First-principles data

| Formula | System | Functional | Remark | Result |
|---|---|---|---|---|
| an O vacancy near the interface of amorphous HfO2 on amorphous InGa3Zn2O8 | 2.0 Å into the amorphous HfO2 from interface 2, at a site bonded to 3 Hf | HSE06 hybrid DFT | one site in one model; one charge is only metastable; not converged with the cell's size; a lower structure may be missing; this method missed its lab check; includes rebonding | vertical level above valence band of amorphous InGa3Zn2O8 (charge +1 to +2) 2.28 eV; relaxation energy after the vertical transition (charge +1 to +2) 1.64 eV; mass-weighted displacement ΔQ between the charge states (+2/+1) 8.0 amu^½ Å |
| oxygen interstitial close to the amorphous Al₂O₃/amorphous InGa₃Zn₂O₈ interface | 6.4 Å into the amorphous InGa3Zn2O8 from interface 2, bonded to 1 O at charge +2, bonded to 1 Ga + 2 In + 1 Zn at charge -2 | HSE06 hybrid DFT | one site in one model; the glass itself may hold the carrier; this method missed its lab check; includes rebonding | vertical level above valence band of amorphous InGa3Zn2O8 (charge +2 to +1) 2.91 eV; relaxation energy after the vertical transition (charge +2 to +1) 1.97 eV; mass-weighted displacement ΔQ between the charge states (+2/+1) 8.1 amu^½ Å |